r2SCAN meta-GGA gives InAl₇B₂N₄As₆ in Pm, monoclinic a density of states within about 0.4 eV of the Fermi level of 0.165 states/eV per atom. WC gives Ni₃PtB₂ in Fmm2, orthorhombic a density of states within about 0.4 eV of the Fermi level of 0.615 states/eV per atom. N12 gives Cu₂CaSrO₄ in I4/mmm, tetragonal a density of states within about 0.4 eV of the Fermi level of 0.200 states/eV per atom, a shear modulus (Hill average) of 68.97 GPa, a Young's modulus (Hill average) of 174.6 GPa, a Poisson's ratio (Hill average) of 0.266, a longitudinal speed of sound in a polycrystal of 6.339 km/s and a transverse speed of sound in a polycrystal of 3.580 km/s. TM gives NbTa₇ in I4/mmm, tetragonal a density of states within about 0.4 eV of the Fermi level of 1.346 states/eV per atom. DFT-LDA gives the neutral V_{Ir} defect in RhIr₃Sr₂ in R-3m, rhombohedral (24-atom cell) a density of states within about 0.4 eV of the Fermi level of 1.071 states/eV per atom. SOGGA gives the Pb_{Al} defect (next to 3 Ag, 6 Al and 3 Co) in Al₂AgCo₂ in R3m, rhombohedral (1 in 14) a density of states within about 0.4 eV of the Fermi level of 0.825 states/eV per atom, a spin polarisation near the Fermi level of -40.58 %, a net spin moment of the cell of 13.12 μB and a largest spin moment on one atom of 1.622 μB. r2SCAN meta-GGA predicts that the neutral V_{Pt} defect in Zn₄Pt₄Sr₃ in I-42m, tetragonal (33-atom cell) has a density of states within about 0.4 eV of the Fermi level of 0.341 states/eV per atom. LAK predicts that the neutral V_{Sn} defect in SnMoTi in I4/mmm, tetragonal (30-atom cell) has a density of states within about 0.4 eV of the Fermi level of 0.719 states/eV per atom. HISS gives the Pt_{Y} defect in CrB-type YSi (12.5% Pt) a density of states within about 0.4 eV of the Fermi level of 0.369 states/eV per atom. HSE03 gives the Sn_{W} defect in WAs₂ in C2/m, monoclinic (8.33% Sn) a density of states within about 0.4 eV of the Fermi level of 0.341 states/eV per atom. r2SCAN meta-GGA predicts that the Sc_{Ga} defect in L12 GaFe₃ in Pm-3m, cubic (1 in 8) has a density of states within about 0.4 eV of the Fermi level of 0.474 states/eV per atom, a spin polarisation near the Fermi level of -49.86 %, a net spin moment of the cell of 57.27 μB and a largest spin moment on one atom of 2.557 μB. BLYP predicts that Mo₆Nb₂CN₇ in P3m1, trigonal has a density of states within about 0.4 eV of the Fermi level of 0.364 states/eV per atom. DFT (PBEsol) gives the Co_{Ir} defect in AlGaIr₄Fe₂ in P4/mmm, tetragonal (1 in 16) a density of states within about 0.4 eV of the Fermi level of 0.779 states/eV per atom, a spin polarisation near the Fermi level of -63.61 %, a net spin moment of the cell of 34.34 μB and a largest spin moment on one atom of 3.122 μB. MS0 predicts that the neutral V_{Ir} defect (site 3 of 5) in Ir₇Nb₅ in Pmm2, orthorhombic (24-atom cell) has a density of states within about 0.4 eV of the Fermi level of 0.816 states/eV per atom. HSE06 hybrid DFT gives Pd substituting for Au in Hf3Ir2Au3 in P-62m (1 in 9) (remark: doubtful) a density of states within about 0.4 eV of the Fermi level of 0.356 states/eV per atom. r2SCAN meta-GGA gives the neutral V_{Ir} defect in face-centered cubic Ir (27-atom cell) a density of states within about 0.4 eV of the Fermi level of 0.976 states/eV per atom. r2SCAN meta-GGA gives MoTa₂HfC₄ in I-4m2, tetragonal a density of states within about 0.4 eV of the Fermi level of 0.359 states/eV per atom. optB88-vdW gives Mo₈TaTi₃ in Immm, orthorhombic a density of states within about 0.4 eV of the Fermi level of 0.751 states/eV per atom. DFT (PBEsol) gives the neutral V_{Ir} defect in IrLaAs₂ in R-3m, rhombohedral (32-atom cell) a density of states within about 0.4 eV of the Fermi level of 0.268 states/eV per atom. r²SCAN+rVV10 predicts that Ga₅Mn in I4/mcm, tetragonal has a density of states within about 0.4 eV of the Fermi level of 0.435 states/eV per atom, a spin polarisation near the Fermi level of -47.44 % and a largest spin moment on one atom of 2.857 μB. r2SCAN meta-GGA predicts that the neutral V_{As} defect (site 3 of 3) in Pt₃MnLa₂As₄ in P-4m2, tetragonal (30-atom cell) (remark: not the ground state) has a density of states within about 0.4 eV of the Fermi level of 0.368 states/eV per atom, a spin polarisation near the Fermi level of -4.56 %, a net spin moment of the cell of 13.22 μB and a largest spin moment on one atom of 4.188 μB. DFT-LDA gives Ta2Sn2S7Se in P3m1 a density of states within about 0.4 eV of the Fermi level of 0.306 states/eV per atom. r2SCAN meta-GGA gives Ca substituting for Mg in SrMg2Rh2 in I4/mmm (10% Ca) a density of states within about 0.4 eV of the Fermi level of 0.508 states/eV per atom. HSEsol gives the neutral V_{Sc} defect in InIrSc₂O₈ in Cmmm, orthorhombic (24-atom cell) a density of states within about 0.4 eV of the Fermi level of 0.237 states/eV per atom. HSE06 hybrid DFT gives the neutral V_{Sc} defect (next to 3 P and 3 S) in Sc₈P₃S₄ in C2/m, monoclinic (30-atom cell) a density of states within about 0.4 eV of the Fermi level of 0.310 states/eV per atom. LDA+U predicts that a neutral Np vacancy in NpGe3 in P4/mmm (32-atom cell) has a density of states within about 0.4 eV of the Fermi level of 0.464 states/eV per atom, a spin polarisation near the Fermi level of 11.24 %, a net spin moment of the cell of 5.621 μB and a largest spin moment on one atom of 3.738 μB. DFT (PBEsol) gives CuNiRu₂ in P4/mmm, tetragonal a density of states within about 0.4 eV of the Fermi level of 1.252 states/eV per atom. r²SCAN+SOC gives Nb4WSi3 in I4/mcm a density of states within about 0.4 eV of the Fermi level of 0.534 states/eV per atom. DFT (PBEsol) gives TaTi₂ZrN in P4/mmm, tetragonal a density of states within about 0.4 eV of the Fermi level of 0.774 states/eV per atom. r2SCAN meta-GGA gives Al substituting for Si (6-fold site) in TiCoSi4 in R-3m (1 in 16) a density of states within about 0.4 eV of the Fermi level of 0.336 states/eV per atom. DFT (PBEsol) predicts that the neutral Pd_{Mn} defect in GaPd₂Mn in I4/mmm, tetragonal (32-atom cell) has a density of states within about 0.4 eV of the Fermi level of 0.418 states/eV per atom, a spin polarisation near the Fermi level of -25.26 %, a net spin moment of the cell of 28.68 μB and a largest spin moment on one atom of 3.751 μB. r²SCAN+SOC gives NbWSSe3 in Pmn21 a density of states within about 0.4 eV of the Fermi level of 0.387 states/eV per atom.